DFT results

α-alumina (space group R-3c), Ca–Si complex (Ca_{Al}–Si_{Al}), charge state -2, C1 symmetry / HSE06 at r²SCAN's lattice / average distance between the defect Si atom and 2 neighboring O atoms 1.680 Å